Simulation summary

Formula  Case  Method  Remark  ¹⁷O NMR quadrupolar coupling parameter C_Q [MHz]
amorphous InGaZnO4 of low density (4.75 g/cm³)  O atom (bonded to 2 In and 1 Zn; 3.13 Å from the defect) at an O vacancy holding one H (charge -1; as H on metal; the missing O was bonded to 2 In and 1 Zn; nearest metals In at 1.4 Å, In at 2.4 Å, Zn at 2.6 Å, Ga at 3.1 Å and In at 3.7 Å)  HSE06 on r²SCAN geometries  such values missed their lab check; a learned potential made the glass; metals trap two of the electrons, and in HSE06 such forms are almost never as stable as charge +1  4.56